## La3GdY4Bi4 [C2/m]
SevenNet-0 (machine-learned potential) results
atomic volume: 31.0 Å³/atom